Computed values

polar orthorhombic ZrO2 containing Si on 3.12% of cation sites and uncompensated V_O on 3.12% of O sites, zero stress, single Zr31SiO62 SQS, homogeneous polarization switching via Pbcm, O ions crossing the cation planes
functional: HSE06 on r2SCAN+rVV10 geometries
calculated band gap (at the transition state): 1.9 eV

polar orthorhombic (Pca21) HfO2 with Ti on 6.25% of the cation sites, (001)-oriented film at -1% biaxial strain, single Hf30Ti2O64 special quasirandom structure
functional: r2SCAN+rVV10
remark: not checked against measurements
mean static permittivity (at fixed strain): 21.9
static permittivity normal to the film (at fixed strain): 22.5
mean optical permittivity: 4.88
static permittivity along the long axis a (at fixed strain): 19.5
static permittivity along b (at fixed strain): 23.6
static permittivity along the polar axis c (at fixed strain): 22.5

diamond cubic Si in Fd-3m, C on Si's site next to interstitial N, charge 0, C1 symmetry
functional: PBEsol at r2SCAN's lattice
mean distance from N to 3 Si neighbours (for the defect's N, 64-site cell, one k-point): 1.774 Å
mean distance from C to 2 Si neighbours (for the defect's C, 64-site cell, one k-point): 1.949 Å

monoclinic InGaZnO4 in P2/m, Ga-site vanadium, host with row-type Ga–Zn order, defect in charge state q = +2
functional: r2SCAN
remark: such values missed their lab check
initial-state O 1s binding-energy shift from the perfect crystal (one atom 1.7 Å from the defect's centre): 1.92 eV
initial-state O 1s binding-energy shift from the perfect crystal (one atom 1.8 Å from the defect's centre, the lower in value of 2 sorts there): 1.49 eV
initial-state O 1s binding-energy shift from the perfect crystal (mean over 2 atoms 1.8 Å from the defect's centre, the higher in value of 2 sorts there): 1.71 eV
initial-state O 1s binding-energy shift from the perfect crystal (one atom 2.2 Å from the defect's centre): 0.98 eV
initial-state O 1s binding-energy shift from the perfect crystal (one atom 3.9 Å from the defect's centre): 0.88 eV

Mo(110)-(2×1)-O (θ = 1/2, 3-fold hollow sites), C atom (bonded to H, 2 C and Ru; one of 5 alike) of intact adsorbed RuCpEt(CO)2, at a coverage of 0.89/nm²
functional: r2SCAN on r2SCAN+rVV10 geometries
Bader charge of C (ground state): -0.04 e
Bader charge of C (with the core hole, counting its charge): -1.26 e
adsorbate's gain of Bader electrons with the core hole (which overstates the charge transfer): 0.74
range of the initial-state C 1s shifts over the like atoms (highest less lowest): 0.31 eV

bare Cu(111), reaction RuO4 → RuO3* + O* at a full inhibitor layer of 1-hexyne (bound by BuCCH → C6H9* + ½ H2; 6.1 per nm²), 1.48 nm² cell, gas at 10 Pa
functional: transition-state theory on rev-vdW-DF2//r2SCAN+rVV10
remark: not checked against measurements; each molecule is taken to wait as the bound ion; from a constrained structure, not a true saddle; the adsorbed precursor is ionized, so this holds only at about one per cell; the inhibitors move aside, over an unknown barrier; the rate leaves out the wait in a deeper state, so may be far too fast; the top may be a constrained point on the way into the layer; with estimated vibrations
log10 of the net rate per site in s⁻¹, ignoring competing reactions (150 °C): -7.1
log10 of the net rate per site in s⁻¹, ignoring competing reactions (250 °C): -5.6
log10 of the net rate per site in s⁻¹, ignoring competing reactions (350 °C): -4.6

an isolated pair of neutral Fe and Sn atoms, lowest electronic state found, head-on collision, by centre-of-mass energy
functional: scalar-relativistic LDA
remark: not checked against measurements
distance of closest approach (at 1000 eV): 0.612 Å
distance of closest approach (at 3000 eV): 0.4385 Å

clean monoclinic HfO2(-111), ordered monolayer of the thiol C11H22S (R-SH → RS* + H*, R = undec-10-enyl, H* on a surface anion), Γ = 2.29 molecules nm⁻², 1/cell
functional: r2SCAN+rVV10 on rev-vdW-DF2 geometries
remark: not checked against measurements
reaction energy per molecule (from the uncoated surface and the gas, negative if favourable): -2.66 eV